DFT results

Within r2SCAN+SOC, CrInCl6 [C2, monoclinic] is found to have a Cr orbital moment for magnetization along [0.13 0 1] of -0.016 μB and a Cr orbital moment for magnetization along [0.99 1 0.20] of -0.016 μB. Within r²SCAN, Ga2Os [Fddd, orthorhombic] is found to have an electric field gradient Vzz at Os of -10.5 ×10²¹ V/m², a ηQ(Os) of 0.01, a magnitude of CQ(Os) of 217 MHz and a highest pure quadrupole resonance frequency of osmium of 109 MHz. Within r²SCAN, a pair made of O-site F and an O vacancy in rhombohedral perovskite AlLaO3 is found to have a (+3/+2) thermodynamic transition level above the valence band edge of 2.62 eV and a (+2/+1) thermodynamic transition level above the valence band edge of 3.01 eV. Within r2SCAN with HSE06 band edges, Nb-site Ti in Nb3Sc11O24 [P1, triclinic] (Wyckoff position 1a (0.1, 0.58, 0.29)) (remark: further charges may be stable) is found to have a (+1/-1) thermodynamic transition level above the valence band edge of 0.99 eV. Pd at infinite dilution in delta-TiN was studied in r²SCAN (remark: it replaces Ti), where its strongest solute–vacancy binding energy among neighboring sites equals 2.59 eV. Within r2SCAN+U, EuGa2Se2S2 [Cccm] is found to have a Curie-Weiss temperature θCW of -4.6 K. F-site S in BaZnBO3F [P-6, hexagonal] was studied in r2SCAN with HSE06 band edges, where its (+1/-1) thermodynamic transition level above the valence band edge equals 2.03 eV and its (+1/-1) thermodynamic transition level below the conduction band edge equals 3.44 eV. Within r²SCAN, Zn6AuPt [C2/m, monoclinic] is found to have an electric field gradient Vzz at Pt of -10.6 ×10²¹ V/m², a ηQ(Pt) of 0.50, an electric field gradient Vzz at Au of -10.4 ×10²¹ V/m², a ηQ(Au) of 0.52, a magnitude of CQ(Au) of 137 MHz and a highest pure quadrupole resonance frequency of gold of 71.8 MHz.